DFT results

the vapor-phase conversion of Mo(CH2CHCHCH2)2 into MoH2(CH2CHCHCH2)2 via H2 oxidative addition was studied in ωB97X-D3(BJ), where its transition-state entropy at 298 K and 1 bar relative to the separated reactants, triplet path, step 2 of 2 equals -110.0 J/(mol K) and its change in zero-point energy from the separated reactants to the transition state of step 2 in the 2-step triplet path equals 9.0 kJ mol⁻¹.
Within r²SCAN+rVV10, Pd(111) with adsorbed ClF3 and no other surface species or termination layer (coverage 0.95 per nm², reacted: split into Cl (on Pd) and 3 × F (on Pd), 3 Cl-F bonds opened) is found to have a d_min(Cl_ads-Pd_surf) of 2.40 Å and a d_min(F_ads-Pd_surf) of 2.13 Å.
Within r²SCAN-D4//ωB97X-D3(BJ), the gas-phase oxygen transfer Rh(hfac)(CO) + N2O → RhO(hfac)(CO) + N2 (hfac: hexafluoroacetylacetonate) (remark: the same calculation in ωB97M-V missed its lab check on activation energies; a far lower saddle may exist) is found to have a TS enthalpy relative to isolated reactants (triplet surface, T = 298 K) of 81.2 kJ mol⁻¹.
The reaction Ga(tfac)* + 2 F* → Ga vacancy + GaF2(tfac)(g) (tfac = trifluoroacetylacetonate) at a top Ga atom (originally bonded to 5 F) on fivefold site of GaF3(01-12) (2.01 nm² cell) was studied in rev-vdW-DF2//r²SCAN+rVV10 (remark: not checked against measurements), where its etch product desorption energy equals 3.79 eV.